Compound; Space group; Method; Width of the hyperbolic region [eV]; Mean interband ε″ (800–2500 nm)
Ag8Ga2Sn; Imm2; r²SCAN; 0.00; 46